Calculated properties

FrCuCm₂S₄ (Cmcm) by r²SCAN+rVV10 → energy separation to the next valence band of the same spin 0.00 eV
Ba₅Ru₂O₁₁ (C2/c) by r²SCAN → energy separation to the next valence band of the same spin 0.00 eV
CoLi₂F₅ (C2/c) by r²SCAN+U → energy separation to the next valence band of the same spin 0.00 eV
BaFeAs₂O₈ (C2/m) by r²SCAN+U → energy separation to the next valence band of the same spin 0.11 eV
NdCrO4 (I41/amd) by r²SCAN+U → energy separation to the next valence band of the same spin 2.25 eV
MgCuCsF₆ (Imma) by r²SCAN → energy separation to the next valence band of the same spin 0.10 eV
CrSb₃P₆O₂₄ (R3) by r²SCAN+U → energy separation to the next valence band of the same spin 0.06 eV, absolute energy difference between the majority- and minority-spin VBMs 1.04 eV
CrLi₅O₄ (P2/m) by r²SCAN+U → energy separation to the next valence band of the same spin 0.00 eV
SnAuCe (P6₃mc) by r²SCAN → energy separation to the next valence band of the same spin 0.00 eV
NpBr₃Cl (Pmma) by r²SCAN+rVV10 → energy separation to the next valence band of the same spin 0.00 eV
NiTl₂As₂O₆ (P-1) by r²SCAN+U+rVV10 → energy separation to the next valence band of the same spin 0.13 eV
NpCaCsCl₆ (P-31c) by r²SCAN+rVV10 → energy separation to the next valence band of the same spin 0.00 eV, absolute energy difference between the majority- and minority-spin VBMs 2.86 eV
AmRaO₃ (R-3c) by r²SCAN → energy separation to the next valence band of the same spin 0.00 eV
OsSr₂KO₅ (Immm) by r²SCAN → energy separation to the next valence band of the same spin 0.01 eV
AlIn₂FeO₆ (R3) by r²SCAN+U → energy separation to the next valence band of the same spin 0.04 eV
Ag2Cr2SiS6 (C2/m) by r²SCAN → energy separation to the next valence band of the same spin 0.13 eV